Within harmonic transition-state theory on optB88-vdW//rev-vdW-DF2, the surface reaction BHCl₂_ads → BCl₂_ads + H_ads on single-crystal W(110) (remark: the same calculation in rev-vdW-DF2 missed its lab check on barriers) is found to have a log10 of the forward rate constant in s⁻¹ (200 °C) of 8.8, a log10 of the forward rate constant in s⁻¹ (300 °C) of 9.7, a log10 of the forward rate constant in s⁻¹ (400 °C) of 10.4, a log10 of the backward rate constant in s⁻¹ (300 °C, per site at unit coverages) of 9.9 and a log10 of the reaction probability per collision from the gas (300 °C) of 0.0. Within r2SCAN+rVV10, the reaction Si-CH3 + HCl → Si-Cl + CH4 of one molecule with one Si-CH3 bond in organosilicate glass (SiCOH) with one methyl group to three Si (modelled as Si30C10O55H30) (at one 1.84 Å bond picked for a low transition state, with the attacked Si bonded to 3 O and 1 C, and the leaving C to 3 H and 1 Si at angles of 111°, 111° and 111° to the bond) (remark: this method missed its lab check on reaction energies; the glass is a bond-switching model) is found to have a reaction energy (from the free gas and the empty glass, with the by-product removed to the gas, negative if favourable) of -1.02 eV. Within LC-ωPBE-D3(BJ)/SMD//B3LYP-D4 with no outer waters and a literature proton hydration energy, the loss of H⁺ and H₂O from [Ce(C₃H₂O₄)(H₂O)₈]⁺ to give [Ce(C₃H₂O₄)(OH)(H₂O)₆] in water (ligand, in any protonation state: malonate) (remark: the same calculation in ωB97M-V/SMD missed its lab check; the method's mean absolute error on like measurements is 4.1 log units) is found to have a pKa at 25 °C of 11.6. Within r2SCAN+rVV10, brittle cleavage parallel to the (0001) crystallographic plane of MoS₂ (molybdenum disulphide) (space group P6₃/mmc, #194) (2H phase, cleaved between atomic planes 3.10 Å apart, both surfaces S-terminated) (remark: on a k-mesh that may miss the band edges) is found to have a calculated band gap (at a rigid opening of 1.05 Å) of 1.12 eV, a calculated band gap (at a rigid opening of 1.4 Å) of 1.12 eV, a calculated band gap (at a rigid opening of 1.9 Å) of 1.12 eV, a calculated band gap (at a rigid opening of 2.6 Å) of 1.13 eV and a calculated band gap (at a rigid opening of 3.6 Å) of 1.13 eV. Within CCSD(T)//ωB97X-D3(BJ), the electron-induced dipolar dissociation of gaseous Si₂H₆ into H⁻ and Si₂H₅⁺ (remark: not checked against measurements) is found to have a thermochemical threshold energy at 0 K of 10.68 eV. Within RPBE ΔSCF on r2SCAN+rVV10 geometries, a C atom (bonded to 3 H and Si; one of 3 alike) of intact adsorbed SiMe3(NMe2) on clean C54-TiSi₂(001) (surface coverage 0.64 nm⁻²) (remark: its lab check passed, but had no case like this; the thin slab distorts; the surface is metastable, as it has a lower form; a bond of the surface opens; the hole is probably overscreened in this small cell; a charge-transfer final state, so the main line may lie higher) is found to have a core-level C 1s binding energy (from the Fermi level, calibrated to one measured line) of 285.45 eV. substitutional Al on the Rh site at the Σ3 (111)[1-10] symmetric tilt grain boundary of CsCl-type RhAl (one antisite atom per 0.61 nm², most stable site) was studied in r2SCAN, where its shortest Al-Rh distance from the antisite atom equals 2.44 Å, its shortest Al-Al distance from the antisite atom equals 2.67 Å and its Voronoi volume of the Al antisite atom equals 14.7 Å³. Within one-shot HSE06 on r2SCAN+rVV10 orbitals and geometries, a T-phase (P42/nmc) HfO₂ (112) film with 8 layers of metal ions and vacuum on both sides (hkl in the 3.6 × 3.6 × 5.2 Å cell setting, O → 2 F substitution at a coverage of 2 per 36 Å² on each surface) (remark: not checked against measurements) is found to have an energy of the crystal that it was cut from relative to the bulk monoclinic (P21/c) phase of 155.5 meV per cation. Ni3Sn4 (space group C2/m) (r2SCAN structure, axes b < c < a) was studied in HSE06, where its product ρλ of resistivity and mean free path (constant mean free path, from the conductivity's mean over directions) equals 13.9 ×10⁻¹⁶ Ω m². Within optB88-vdW//rev-vdW-DF2, CH₃CH on the Ru/Si-terminated CsCl-type RuSi(110) surface (remark: the same calculation in rev-vdW-DF2 missed its lab check) is found to have a formation energy (against CH4(g) and H2(g)) of 1.88 eV. wurtzite AlN with Ca on 12.5% of the cation sites and Zr on 12.5% of the cation sites (stress-free, one quasi-random Al36Ca6Zr6N48 cell) was studied in r2SCAN+rVV10 (remark: this method missed its lab check), where its optical permittivity perpendicular to c equals 4.90 and its optical permittivity along c equals 5.11. a 2-atom Cu cluster on TiN(111), with a full layer of O in the places of the next N (lowest form found, unreacted with the surface) was studied in RPBE (remark: the same calculation in r2SCAN+rVV10 missed its lab check; an idealized termination), where its binding energy per atom against isolated adatoms (positive if bound) equals 0.28 eV, its energy to detach one atom as an isolated adatom equals 0.55 eV, its energy per atom relative to the bulk metal equals 1.68 eV and its binding energy per atom against free atoms (positive if bound) equals 1.36 eV. Within transition-state theory on rev-vdW-DF2//r2SCAN+rVV10 (no better than guessing on published processes), the initial uptake of MoOCl4 with no inhibitor on bare Co(0001) versus amorphous SiO2 with 4.1 OH per nm² (precursor at 10 Pa) (remark: this method missed its lab check on sticking probabilities; first steps on ideal surfaces, not a film's selectivity; one patch of a glass that a learned potential made; the slab has a lower form; this approach missed its lab check on selectivity; uptake on Co(0001) may be too high) is found to have a log10 of the uptake rate on Co(0001) over that on SiO2 (250 °C) of 2.3, a log10 of the uptake rate on Co(0001) over that on SiO2 (400 °C) of 2.9 and a log10 of the uptake rate on Co(0001) over that on SiO2 (550 °C) of 3.2. Within r2SCAN-D4//ωB97X-D3(BJ), the gas-phase ion-pair formation e⁻ + norbornadiene → C7H7⁺ (SMILES C1=CC2C=C[C]1C2) + H⁻ + e⁻ (parent molecule: bicyclo[2.2.1]hepta-2,5-diene) (remark: not checked against measurements) is found to have a thermochemical threshold energy at 0 K of 11.14 eV. Within LAK on r2SCAN geometries, an O atom (bonded to 1 In and 3 Zn; 3.58 Å from the defect) at interstitial H (charge +1; as a hydroxyl; nearest metals Zn at 2.5 Å, Zn at 2.5 Å, Zn at 2.6 Å, Zn at 2.6 Å and Zn at 2.6 Å) in non-crystalline In-Zn oxide of metal composition In:Zn = 1:3 (remark: such values missed their lab check; a learned potential made the glass; includes a lasting rearrangement of the glass) is found to have a quadrupole coupling C_Q of ¹⁷O of 2.42 MHz. An In atom (bonded to 5 O; to 6 O without the defect; 2.96 Å from the defect) at interstitial H (charge +1; as a hydroxyl; nearest metals Ga at 2.5 Å, Ga at 2.5 Å, In at 2.7 Å, In at 2.7 Å and In at 3.0 Å) in amorphous InGaZnO₄ cooled from the melt at 3 K/ps was studied in HSE06 on r2SCAN geometries (remark: such values missed their lab check, which had only other elements; a learned potential made the glass), where its quadrupole coupling C_Q of ¹¹⁵In equals -323 MHz. Within ωB97M-V/C-PCM//B3LYP-D4, the aqueous hydrolysis of the silicon model compound Si(OH)₃-SiH₃ at the Si-Si bond (associative mechanism, in pure water, 2 extra water molecules treated explicitly) (remark: this method missed its lab check) is found to have a Gibbs energy of the reactant complex relative to the separated reactants (25 °C) of 11.3 kJ/mol, a Gibbs energy of the first intermediate relative to the separated reactants (adduct, 25 °C) of 102.8 kJ/mol, a Gibbs energy of the second intermediate relative to the separated reactants (adduct, 25 °C) of 67.3 kJ/mol, a Gibbs energy of the third transition state relative to the separated reactants (Si-Si breaks, 25 °C) of 99.9 kJ/mol and a Gibbs energy of the product complex relative to the separated reactants (25 °C) of -102.0 kJ/mol. Within transition-state theory on optB88-vdW//r2SCAN+rVV10 (no better than guessing on published processes), the initial uptake of diethylzinc after the inhibitor (dimethylamino)trimethylsilane (100 Pa; a layer with a one-molecule gap in each cell wherever it stays) on bare Mo(110) as against amorphous SiO₂ with 4.1 × 10¹⁴ OH/cm² (under 10 Pa of precursor) (remark: r2SCAN+rVV10 missed its lab check on sticking probabilities; first steps on ideal surfaces, not a film's selectivity; one patch of a glass that a learned potential made; the slab has a lower form; this approach missed its lab check on selectivity; uptake on Mo(110) may be too high; uptake on SiO2 may be too high) is found to have a log10 of the uptake rate on Mo(110) over that on SiO2 (150 °C) of 6.0 and a log10 of the uptake rate on Mo(110) over that on SiO2 (250 °C) of 5.8. The etch step HBr(g) → Br (on 2 Sr) + H (on 1 O) (HBr splitting its H-Br bond, starting over Sr and O) on hydroxylated tetragonal SrTiO3(001), SrO-ended, with 3.3 OH that bridge two Sr and 3.3 lattice OH per nm² (A = 1.21 nm² per surface cell) was studied in r2SCAN+rVV10 (remark: the surface is metastable, as it has a lower form), where its zero-point correction to the reaction energy (from the separated reactants to the product) equals 0.15 eV. Mo on Au's site in Au (space group Fm-3m) was studied in PBEsol (remark: this method missed its lab check), where its relaxation volume equals -0.7 Å³, its slope of the formation energy with tensile biaxial strain in the (111) plane equals 5 meV/% and its slope of the formation energy with tensile strain under uniaxial stress along [100] equals 1 meV/%. Within ωB97M-V//ωB97X-D3(BJ), gaseous Rh(NMe2)2 (name: bis(dimethylamido)rhodium) is found to have an electronic energy of the quartet relative to the doublet of 0.48 eV. Within PBE0-D3(BJ)//ωB97X-D3(BJ), the gas-phase dissociation Te(OEt)2 → Te(OEt) + OEt (remark: not checked against measurements; a structure keeps a stray imaginary mode) is found to have a bond dissociation energy at 0 K of 2.20 eV. Within r2SCAN+rVV10, interstitial C inside the layer in free-standing monolayer 2H-WS2 (remark: the same atoms are lower as another defect; such values missed their lab check) is found to have a transition level above valence band (+2/0) of 0.02 eV, a transition level below conduction band (+2/0) of 1.96 eV and a transition level relative to the vacuum level (+2/0) of -5.94 eV. Ta on Co's site in fluorite-type CoSi2 (space group Fm-3m) was studied in r2SCAN (remark: not checked against measurements), where its relaxation volume equals 13.1 Å³, its slope of the formation energy with tensile biaxial strain in the (001) plane (minimum over orientations) equals -386 meV/%, its slope of the formation energy with tensile biaxial strain in the (001) plane (maximum over orientations) equals 1 meV/%, its slope of the formation energy with tensile strain under uniaxial stress along [100] (minimum over orientations) equals -120 meV/% and its slope of the formation energy with tensile strain under uniaxial stress along [100] (maximum over orientations) equals 121 meV/%.